compound; case; functional; remark; result
P-4m2 phase of GaAlAs₂ in which beryllium substitutes for 12.5% of the gallium atoms (1.4×10²¹ dopants per cm³); ordered alloy, periodic array of neutral dopants, at the undoped r2SCAN lattice, no spin-orbit coupling; TASK on r2SCAN geometries; not checked against measurements; "energy of the conduction valley at Γ relative to the band edge (undoped host) 0.159 eV; change on doping in the energy of the conduction valley at Γ relative to the band edge -0.019 eV; energy of the conduction valley at 0.94 of the way from Γ to M relative to the band edge (undoped host) 0.352 eV; change on doping in the energy of the conduction valley at 0.94 of the way from Γ to M relative to the band edge -0.049 eV"
bulk Ge (Fd-3m) containing Ti_Ge defects at a site fraction of 1.56% (6.8×10²⁰ cm⁻³); periodic array of neutral dopants, at the undoped r2SCAN lattice, no spin-orbit coupling, conduction band edge taken at L; HSE06 on r2SCAN geometries; not checked against measurements; "energy of the conduction valley at Γ relative to the band edge (undoped host) -0.042 eV; change on doping in the energy of the conduction valley at Γ relative to the band edge 0.010 eV; energy of the conduction valley at 0.81 of the way from Γ to X relative to the band edge (undoped host) 0.322 eV; change on doping in the energy of the conduction valley at 0.81 of the way from Γ to X relative to the band edge -0.259 eV"